Simulation summary

Crystal; Space group; System; Functional; Remark; Result
N atom adsorbed on a clean rutile SnO2(110) slab; -; at an adsorbate coverage of 0.78 per square nanometre; r2SCAN+rVV10; "the gap nearly closes, so it's sensitive to the cell and method; at best metastable, as a reacted form is lower in r2SCAN+rVV10"; "net QTAIM charge of the adsorbate 0.12 e; VL shift upon adsorption -0.35 eV; absolute Hirshfeld spin moment of the adsorbate 1.50 μ_B"
initially bare wurtzite ZnO(10-10) after substitution of 8.9 O/nm² by S; -; reaction O(surface) + 1/2 S2(g) → S(surface) + 1/2 O2(g), surface unit cell of 1.34 nm²; rev-vdW-DF2//r2SCAN+rVV10; "not checked against measurements; a rebuilt layer, which a real surface needn't reach"; mean reaction energy between zero coverage and this coverage 0.79 eV
one tantalum atom on an unsupported 1H-phase MoTe2 monolayer with one tellurium vacancy on the upper side; -; deposited from above, final relaxed position, 62 atoms in the periodic sheet; HSE06+rVV10 on r2SCAN+rVV10 geometries; -; "highest occupied eigenvalue aligned to the electrostatic vacuum potential on the atom's side -4.78 eV; absolute LUMO level on the vacuum scale, atom side -3.72 eV"
TiN(111), with a full layer of O in the places of the next N, and H on one O in three; -; "N atom (in C2H8N, which has no bond to the surface; bonded to 2 H and 2 C; donating 2 H bonds to O) of reacted HNMe2 (turned into C2H8N (with H from the slab, with no bond to the surface)), coverage 1.08 per nm²"; r2SCAN ΔSCF on r2SCAN+rVV10 geometries; "its lab check passed, but had no case like this; an idealized termination; other products may be lower; the hole is probably overscreened in this small cell; a charge-transfer final state, so the main line may lie higher"; "BE(N 1s) relative to the Fermi edge with single-line experimental calibration 402.67 eV; N 1s chemical shift referenced to the substrate's own N 1s line 5.45 eV; N 1s final-state shift vs. the substrate line 2.49 eV"
bare (110) face of molybdenum; -; reaction Hf(OtBu)4 → Hf(OtBu)3* + OtBu* (Hf(OtBu)4 = tetrakis(tert-butoxo)hafnium), 1.54 nm² surface unit cell; rev-vdW-DF2//r2SCAN+rVV10; r2SCAN+rVV10 missed its lab check on barriers; "ΔE‡ (from the adsorbed state) 0.39 eV; saddle-point energy relative to the isolated reactants -2.21 eV"
Hf substituted at the Ru position in non-crystalline Ru50Ta50; -; mean of the per-site values; RPBE on r2SCAN geometries; "the same calculation in r2SCAN missed its lab check; a learned potential made the glass; only 2 sites gave a value; sites were chosen for an easy hop of the host's atom"; ΔEa vs Ru self-diffusion, vacancy hop (barrier difference − binding) -0.67 eV
gas-phase dissociative ionization e⁻ + Rh(acac)(cod) → Rh(acac) + cod⁺ + 2 e⁻; -; acac: acetylacetonato, cod: 1,5-cyclooctadiene; r2SCAN-D4//ωB97X-D3(BJ); "not checked against measurements; a ground state's spin is unsure"; thermochemical threshold at 0 K 12.42 eV
gaseous TaFCl2; -; name: dichlorofluorotantalum; binary-encounter-Bethe (BEB) theory on Hartree-Fock orbitals with an ωB97M-V threshold; "not checked against measurements; Hartree-Fock's electronic state may differ from DFT's; a ground state's spin is unsure; spin-contaminated"; "k_ion (Maxwellian electrons, kBT = 2 eV) 5e-16 m³/s; k_ion (Maxwellian electrons, kBT = 3 eV) 3.1e-15 m³/s; k_ion (Maxwellian electrons, kBT = 5 eV) 1.7e-14 m³/s; k_ion (Maxwellian electrons, kBT = 10 eV) 8.2e-14 m³/s"
a Si dangling bond (backed by three Si) near the interface of HfO2/SiO2 on Si(001); -; 0.4 Å into the Si from interface 1, the upper (001) face of Si against SiO2, total charge +1, reaction: Si-H + H on an anion → bare Si + H2; HSE06 + transition-state theory with a kT/h prefactor; "one path at one site in one model; the products have a lower arrangement; this method missed its lab check"; "log10 k_−1 (k_−1 in s⁻¹, reverse step, ZPE-corrected) at 125 °C 2.9; log10 k_−1 (k_−1 in s⁻¹, reverse step, ZPE-corrected) at 400 °C 7.2"
amorphous InGaZnO4 of low density (4.75 g/cm³); -; O atom (bonded to 2 In and 2 Zn at 2.06 to 2.16 Å), defect-free, quenched sample 8; DFT-r2SCAN; "such values missed their lab check; a learned potential made the glass; the sign means little, as η is near 1"; "¹⁷O quadrupolar coupling constant C_Q -3.00 MHz; η (EFG) 0.91"
gaseous trimethoxoaluminium (Al(OMe)3); -; Al atom (bonded to 3 O), one molecule in free space; RPBE ΔSCF on r2SCAN+rVV10 geometries; "its lab check passed, but lacked some of these elements; its calibration, in a metal, may not carry over"; Al 2p3/2 ionization potential (IP, relative to vacuum, aligned to one experimental line) 80.12 eV
bare (110) face of tungsten; -; "reaction [C4H10O3P]* + MoCl5 → Cl* + [C4H10O3P]MoCl4* at a full inhibitor layer of butylphosphonic acid (bound by BuPO3H2 → PC4H10O3* + ½ H2; 5.4 per nm²), less one molecule per cell,, at a gas pressure of 10 Pa, in a 1.48 nm² simulation cell"; transition-state theory on optB88-vdW//r2SCAN+rVV10; "not checked against measurements; from a constrained structure, not a true saddle; the adsorbed precursor is ionized, so this holds only at about one per cell; the product can fall back, so it assumes a further step that takes 1 s; the reference layer relaxed to a lower form; the top may be a constrained point on the way into the layer; with estimated vibrations"; "log10 of net reaction events per site per second at 250 °C, disregarding competing reactions 1.0; log10 of net reaction events per site per second at 400 °C, disregarding competing reactions 0.4; log10 of net reaction events per site per second at 550 °C, disregarding competing reactions 0.0"
an O vacancy with added H near the interface of amorphous Al2O3 on amorphous In3GaZn2O8; -; 2.6 Å into the amorphous In3GaZn2O8 from interface 1; HISS; "one site in one model; the defect moves or rebonds away from this site; a lower structure may be missing; the passivant doesn't stay bonded at the defect; includes a wider rearrangement of the stack; its depth differs with its charge; not checked against measurements"; reaction energy of passivation with H2 as the atomic reservoir, EF at midgap of amorphous In3GaZn2O8 (negative if exothermic) -2.57 eV
α-quartz SiO2; P3221; C on Si's site next to P on Si's site, charge 0, spin 1/2, about C1 symmetry, nucleus: P with 4 O at 1.45 to 1.58 Å, part of the defect, 4.01 Å from the atom with the most spin; r2SCAN on HSE06 geometries; this charge is never the stable one; local spin population from Voronoi analysis 0.000 electrons
CH2NH on Si-terminated NiSi2(111); -; -; detailed balance with unit sticking on RPBE//rev-vdW-DF2; the same calculation in rev-vdW-DF2 missed its lab check on binding energies; "log10 of the desorption rate constant in s⁻¹ at 200 °C 9.7; log10 of the desorption rate constant in s⁻¹ at 300 °C 11.0; log10 of the desorption rate constant in s⁻¹ at 400 °C 11.9"
face-centered cubic Ir; -; titanium–vacancy pair moving on the iridium sublattice, path: the lowest for long-range travel; RPBE; "a rival form or path lies close; the same calculation in PBEsol missed its lab check"; "ΔVm (> 0 if the migration barrier rises under compression) 3.6 Å³; lowest slope of migration energy vs. tensile biaxial strain in the (111) plane among hop orientations -148 meV/%; strain derivative of the migration barrier for biaxial strain in the (111) plane (tensile positive), maximum over orientations -77 meV/%; lowest (signed) strain coefficient of the migration energy among orientations, under uniaxial tension along [100] -176 meV/%; maximum strain derivative of the migration barrier over orientations, uniaxial stress along [100] (tensile strain positive) 57 meV/%"
the Si adatom on Si/Y-terminated CrB-type YSi(001); -; ideal cut; RPBE; "not checked against measurements; this ideal face wouldn't be stable in equilibrium"; E_form^eff (T = 300 °C, vs. bulk crystal at exact stoichiometry) -0.11 eV
gas-phase reaction TiF4 + H2S → TiF3(SH) + HF; -; -; ωB97M(2)//PBE0-D3(BJ); "not checked against measurements; the saddle lies below the separated products; the barrier from the reactants' complex may be much higher"; one-step barrier height in enthalpy at 298 K with respect to the free reactants 83.4 kJ/mol
isolated Ru adatom at the A step of stepped Pt(111) (square microfacet); -; -; transition-state theory on RPBE with PBEsol's prefactor; "the same calculation in r2SCAN+rVV10 missed its lab check on barriers; the adatom is metastable, as it's lower once it enters or rearranges the surface; the prefactor is assumed, and may be tenfold off; only a scale, as the barrier is under 3 kT"; per-path rate constant for interlayer exchange down the step at 400 °C 2.1e+11 s⁻¹
MoF3Cl3⁻(g) → MoF3Cl2⁻(g) + Cl(g); -; -; ωB97M-V//ωB97X-D3(BJ); "not checked against measurements; unsure, as CCSD(T) disagrees"; E_diss at 0 K 2.56 eV
zinc-blende InP; F-43m; point defect Ru_In, Δμi = 0 for all elements, relative to the elemental phases; rev-vdW-DF2 with HSE06 band edges; not checked against measurements; "defect formation energy at mid-gap 1.44 eV; preferred defect charge q with the electron chemical potential at mid-gap 1 e"
chlorine segregated at the Ru(0001)∥Si-terminated 3C-SiC(111) coincidence interface; -; 0.76 nm² of interface per solute atom, surface cell ratio 4:3, relative rotation 30°, residual SiC strain 1.4% / 1.4%; RPBE; "the same calculation in r2SCAN missed its lab check; an idealized interface, with no sites tried inside the SiC"; solute-induced change in the work of separation per solute atom in the Rice-Wang model, solute on the Ru side after fracture (negative = embrittling) -4.21 eV
Si(110), with one H on each top Si atom; -; "surface Si atom (bonded to H and 3 Si; level with the surface's top heavy atom; one of 12 alike)"; r2SCAN on r2SCAN+rVV10 geometries; -; "Si Bader charge (ground state) 0.68 e; Bader atomic charge q(Si) in the core-hole final state, hole charge counted -0.77 e"
aq. HO2⁻ oxidation of GeH2(SiH3)-SiH3 (Ge-Si bond, cluster model for SiGe); -; 6 additional explicit water molecules, 1 M etchant, stepwise oxidation; LC-ωPBE-D3(BJ)/SMD//B3LYP-D4; this method missed its lab check; "G(reactant complex) − G(separated reactants) at 25 °C 15.6 kJ/mol; Gibbs free energy of the first transition state (Si-O bond formation) relative to the separated reactants at 25 °C 38.4 kJ/mol; G(intermediate) − G(separated reactants) with the bond still intact at 25 °C 31.5 kJ/mol; Gibbs energy of the second transition state relative to the separated reactants (Ge-O forms, Ge-Si breaks, O-O breaks and H transfer, 25 °C) 81.1 kJ/mol; Gibbs free energy of the product complex relative to the separated reactants at 25 °C -404.6 kJ/mol"
gas-phase dissociation ZnCl(OPh) → Zn(OPh) + Cl; -; -; PBE0-D3(BJ)//ωB97X-D3(BJ); not checked against measurements; dissociation energy at 0 K 4.37 eV
Sc-substituted wurtzite AlN (50% cation-site substitution); -; (0001) film with εxx = εyy = 0% in the film plane, one Al24Sc24N48 SQS supercell, all dipoles reversed together via the layered hexagonal structure; DFT-r2SCAN; not checked against measurements; "ferroelectric switching barrier 100.6 meV per formula unit; energy of the switched state relative to the initial state, with the dopant sites unchanged 2.4 meV per formula unit"
bare (0001)-oriented Ru; -; "band of the skeletal bend at N bonded to two C and two Ru (mixed with the rock of CH3 bonded to N; symmetric Ru-N stretch of N bonded to two C and two Ru; the highest in wavenumber of 3 such; one mode per cell) at the reacting site before the step NMe2* + H* → HNMe2 (earlier: HNMe2 dissociates at a bond to H), 1.0 nm² supercell"; rev-vdW-DF2; not checked against measurements; IR intensity per cell with the field normal to the surface 0.0 km/mol
layered hexagonal (held flat) Al0.67Sc0.33N with Y on 16.7% of the cation sites; -; stress-free, one quasi-random Al24Sc16Y8N48 cell; r2SCAN+rVV10; -; "effective coordination number of N 4.2; average length of bonds to N 2.061 Å"
abstraction reaction RhCl(CO)2 + CH3 → Rh(CO)2 + CH3Cl in the gas phase; -; -; PBE0-D3(BJ)//ωB97X-D3(BJ); the same calculation in ωB97M-V missed its lab check on transition metals' reaction enthalpies; 298 K reaction enthalpy 12.3 kJ/mol
Si dangling bond back-bonded to two N and one O near the Si4O5N2/Si(001) interface; -; 1.9 Å into the amorphous Si4O5N2 from interface 1, total charge 0, reaction: Si-H → bare Si + H on a nearby anion; RPBE + transition-state theory with a kT/h prefactor; "one path at one site in one model; not checked against measurements"; "log10(kf/s⁻¹) with zero-point energy correction at 125 °C -24.7; log10(kf/s⁻¹) with zero-point energy correction at 400 °C -9.1; log10 k_−1 (k_−1 in s⁻¹, reverse step, ZPE-corrected) at 125 °C 7.6; log10 k_−1 (k_−1 in s⁻¹, reverse step, ZPE-corrected) at 400 °C 10.0"
short-circuited IrAl/PbTiO3/IrAl (001) heterostructure with Ir-terminated IrAl and with PbTiO3 in the tetragonal P4mm phase; -; single-domain TiO2-terminated slab, 17 cation layers thick, CsCl-type IrAl constrained to the slab's in-plane lattice, abrupt contacts; TASK on r2SCAN+rVV10 geometries; "the same calculation in r2SCAN+rVV10 missed its lab check; the electrode is strained by up to 8.3%; carriers spilled into the film in r2SCAN+rVV10, so barriers and fields reflect a pinned band edge, not the interface; includes any change in the interface's bonding"; ferroelectric modulation of the electron barrier height (polarisation away from minus towards the electrode) 1.10 eV
gas-phase protolysis MoO2Cl2 + (CH3)2NNH2 → MoO2(CH3N(CH3)NH)Cl + HCl; -; -; CCSD(T)//ωB97X-D3(BJ); the same calculation in ωB97M-V missed its lab check on transition metals' reaction enthalpies; 298 K reaction enthalpy -10.1 kJ/mol